Simulation summary

According to DFT-HSE06, Mn2HF3 in No. 21 has a HSE06 Raman shift of the most intense line of 882 cm^-1, a dS/dΩ of the strongest Raman line with ω > 50 cm⁻¹ (HSE06) of 16.9 10⁻⁹ per cm and steradian, a sum of HSE06 scattering efficiencies of all Raman peaks above 50 cm⁻¹ excluding longitudinal optical phonons of 60.3 10⁻⁹ per cm and steradian, a fraction of the total integrated Raman intensity in the strongest peak (HSE06) of 28 % and a maximum phonon frequency ω_max at Γ (HSE06, no NAC) of 1229 cm^-1.